Computed values

Co5Fe3 [Imm2] / DFT-r2SCAN / heat of formation -0.1 eV atom⁻¹
ZrPt5Al [P4/mmm] / DFT-r2SCAN / heat of formation -1.0 eV atom⁻¹
SmNdTl2S4 [P2/m] / r2SCAN+rVV10 / heat of formation -1.7 eV atom⁻¹
HfPdPt6 [P4/mmm] / DFT-r2SCAN / heat of formation -0.6 eV atom⁻¹
V3MnO9 [C2/c] / r2SCAN+U / heat of formation -2.2 eV atom⁻¹
GdRbCl4 [P-1] / r2SCAN+rVV10 / heat of formation -2.6 eV atom⁻¹
Ga2Pd4HfSc [P-6m2] / DFT-r2SCAN / heat of formation -0.8 eV atom⁻¹
thorium sesquiselenide (Th2Se3) [Pnma] / r2SCAN+rVV10 / heat of formation -2.0 eV atom⁻¹ [experiment: formation enthalpy = -1.94 eV/atom (298 K, static bomb calorimetry)]